ordered Y3Sc0.5Al0.5N4 (C2/m) / SevenNet-l3i5 (machine-learned potential) / shear modulus (Hill average) 93.91 GPa / Young's modulus (Hill average) 236.3 GPa / Poisson's ratio (Hill average) 0.258 / longitudinal speed of sound in a polycrystal 7.277 km/s / transverse speed of sound in a polycrystal 4.155 km/s / elastic Debye temperature 574.6 K